Calculations on gaseous Fe(allyl) (name: (allyl)iron) with binary-encounter-Bethe (BEB) theory on Hartree-Fock orbitals with an ωB97M-V threshold (remark: not checked against measurements; Hartree-Fock's electronic state may differ from DFT's; a ground state's spin is unsure) yield a total electron-impact ionization cross section at 50 eV of 10.8 Å², a total electron-impact ionization cross section at 70 eV of 11.1 Å², a total electron-impact ionization cross section at 100 eV of 10.8 Å², a total electron-impact ionization cross section at 200 eV of 8.63 Å², a total electron-impact ionization cross section at 500 eV of 5.22 Å² and a total electron-impact ionization cross section at 1000 eV of 3.22 Å². With HSE06, we obtain for near-interface oxygen vacancy in a-Al2O3/a-InGaZn4O7 (2.2 Å into the amorphous InGaZn4O7 from interface 1, at a site bonded to 4 Zn) (remark: one site in one model; the glass itself may hold the carrier; a lower structure may be missing; this method missed its lab check; includes rebonding) a mass-weighted displacement ΔQ between the charge states (+2/0) of 13.3 amu^½ Å. With scalar-relativistic MP2, we obtain for a neutral Li atom interacting with a neutral Si atom in vacuum (lowest electronic state found, head-on collision, by centre-of-mass energy) (remark: not checked against measurements) a distance of closest approach (at 1000 eV) of 0.2049 Å and a distance of closest approach (at 3000 eV) of 0.1073 Å. Calculations on an adlayer of CO on Mo(321) (1.11 nm² cell) with RPBE//rev-vdW-DF2 (remark: the surface itself rearranges; at best metastable in rev-vdW-DF2; a forced packing, past saturation; lies above a mixture of thinner and denser layers in rev-vdW-DF2) yield a mean adsorption energy per adsorbate (negative if bound) (18.9 per nm²) of -0.43 eV. Calculations on gaseous Htriaz⁻ (doublet, anion of: 1,3-diisopropyltriazene) with ωB97X-D3(BJ) (remark: more diffuse functions might bind the anion more; the ion is at best metastable) yield a least positive Hirshfeld charge on one CH3 group of -0.08 e, a most positive Hirshfeld charge on one CH3 group of -0.05 e, a least positive Hirshfeld charge on one CH group of -0.06 e, a most positive Hirshfeld charge on one CH group of -0.03 e, a least positive Hirshfeld charge on one N atom that bears no H of -0.30 e and a most positive Hirshfeld charge on one N atom that bears no H of -0.23 e. Calculations on a C atom (in CH3; bonded to 3 H, and to 3 Ru of the surface; one of 2 alike) of reacted InMe3 (split into CH3In (on Ru) and 2 × CH3 (on Ru)) on bare Ru(0001) (coverage 0.99 per nm²) with r2SCAN ΔSCF on r2SCAN+rVV10 geometries (remark: its lab check passed, but had no case like this; other products may be lower) yield a core-level C 1s binding energy (from the Fermi level, calibrated to one measured line) of 284.16 eV. Calculations on Si solute atom at the Σ3 (112) symmetric tilt grain boundary about [1-10] in fcc Cu (one solute atom per 0.63 nm²) with r2SCAN (remark: not checked against measurements) yield a free-surface segregation energy from a substitutional site in bulk Cu (negative if bound) (solute at its most stable site on either fracture surface) of -0.42 eV. With ωB97M-V//ωB97X-D3(BJ), we obtain for formation of the F⁺ fragment ion from gaseous GeFI2⁺ by neutral loss of GeI2 (remark: not checked against measurements) a dissociation energy at 0 K of 12.75 eV. Calculations on Sc in place of Ga paired with O in place of N at the 180° domain wall on (21-30) in wurtzite GaN (an IDB* with a kink every 2½ cells, whose step moves those kinks, charge +1, defect at (0.333, 0.667, 0) and (-0.333, 0.333, 0) of the non-polar parent's cell, one defect per 87 Å² of wall) with PBEsol on r2SCAN+rVV10 geometries (remark: not checked against measurements; uncorrected for its images' field, which can attract the wall) yield a binding energy to the wall (positive if they attract) of 0.278 eV and a size of its energy difference between the two domains of 0.000 eV. With r2SCAN+rVV10, we obtain for AlMe2(OiPr) adsorbed on fluorinated β-Ga2O3(010), with 2.9 terminal F and 8.7 bridging F per nm² (coverage 0.73 per nm², intact) (remark: the surface is metastable, as it has a lower form; at best metastable, as a reacted form is lower in r2SCAN+rVV10; a bond of the surface opens) a deformation energy of the surface of 1.83 eV, a deformation energy of the adsorbate of 0.89 eV, an interaction energy of the deformed adsorbate and surface of -6.08 eV and a nonlocal dispersion term of the adsorption energy of -0.65 eV. Calculations on MoO2Br2* + H* → MoO2Br* + HBr* on Si-terminated tetragonal MoSi2(112) with r2SCAN+rVV10//rev-vdW-DF2 (remark: the same calculation in rev-vdW-DF2 missed its lab check) yield an activation barrier from the separately adsorbed reactants of 1.36 eV. Calculations on an O atom (bonded to 2 In, 1 Ga and 1 Zn; 3.62 Å from the defect) at an O vacancy holding two H (charge 0; as two H on metals; the missing O was bonded to 2 In, 1 Ga and 1 Zn; nearest metals In at 1.8 Å, Ga at 2.1 Å, Zn at 2.4 Å, In at 2.4 Å and In at 3.4 Å) in amorphous multicomponent oxide with In, Ga and Zn cations in a mole ratio of 2:3:1 with HSE06 on r2SCAN geometries (remark: such values missed their lab check; a learned potential made the glass) yield a quadrupole coupling C_Q of ¹⁷O of 3.24 MHz. Calculations on the band of the antisymmetric N-H stretch of weakly hydrogen-bonded NH2 bonded to Si (7 modes per cell) at the reacting site before the step N-H* + MoF6 → N-MoF5* + HF on β-Si3N4(0001) surface terminated with 6.0 NH2 and 6.0 NH per nm² (1.5 nm² cell) with PBEsol (remark: not checked against measurements; rough, from few k-points) yield an infrared intensity (per cell, summed over both in-plane directions) of 250 km/mol. Calculations on the first transition state in the aqueous cleavage of the Si-O bond of Si(OH)3-OPO(OH)2 (a cluster model of phosphosilicate glass) by HF2⁻ (3 further explicit waters, etchant at 1 mol/L, associative path; at this point: Si-F forms and 2 H transfers) with ωB97M-V/SMD//B3LYP-D4 yield a Si-O Wiberg bond order (bond to the leaving group) of 0.64, an intrinsic atomic orbital charge on the central Si of 1.93 e, an intrinsic atomic orbital charge on the leaving O of -0.98 e and a Si-F Wiberg bond order (forming bond) of 0.21. Calculations on the reaction O-H* + GaMe3 → O-GaMe2* + CH4 (first ligand exchange) on hydroxylated monoclinic ZrO2(-111), with 4.5 bridging OH per nm² (1.33 nm² cell) with ωB97M-V//r2SCAN+rVV10 (remark: not checked against measurements) yield an adsorption energy before reaction (negative if bound) of -1.37 eV, a reaction energy (from the separated reactants to the separated products) of -0.99 eV, a reaction energy (from the separated reactants to the separated products, at the best site found) of -1.90 eV, a reaction energy (from the separated reactants to the adsorbed products, before desorption) of -1.24 eV and a desorption energy of the gaseous product of 0.26 eV. Calculations on Mg on Zn's site in wurtzite ZnO (space group P63mc) (charge 0, atom: O with 1 Mg at 1.95 Å and 3 Zn at 1.97 to 1.98 Å, 2.0 Å from the defect) with r2SCAN ΔSCF (remark: such values missed their lab check) yield a core-level O 1s binding-energy shift (relative to the perfect crystal) of -0.07 eV, an initial-state part of the O 1s shift (relative to the perfect crystal) of -0.26 eV and a final-state (screening) part of the O 1s shift (relative to the perfect crystal) of 0.19 eV.